DFT results

| formula | space group | case | method | remark | enthalpy of formation [eV/atom] | measured |
|---|---|---|---|---|---|---|
| Ge5Si7 | P3m1, #156 | - | DFT (PBEsol) | - | 0.0 | - |
| As2Se3 | P21/c, #14 | - | DFT-LDA | doubtful: it includes the strain energy of another functional's geometry | -0.1 | formation enthalpy -102.5 kJ/mol (monoclinic, 298.15 K) |
| SnGeSb4Te8 | Cm | - | PBE+D3(BJ) | - | -0.1 | - |
| Cd3MgO4 | Pm-3m, #221 | - | r2SCAN+D4 | doubtful: it includes the strain energy of another functional's geometry | -1.6 | - |
| In4Au3AgN4I4 | C2, #5 | - | DFT (PBE) | - | 0.2 | - |
| LiCuHf2Se5 | Cmcm | sheet, 1 layer | MACE-MPA-0+D3(BJ) (machine-learned potential) | - | -1.0 | - |
| AlAuAsBr | Cc, #9 | - | PET-OMat-S (machine-learned potential) | - | -0.4 | - |
| SnGeSi14 | Cm, #8 | - | r2SCAN meta-GGA | - | 0.0 | - |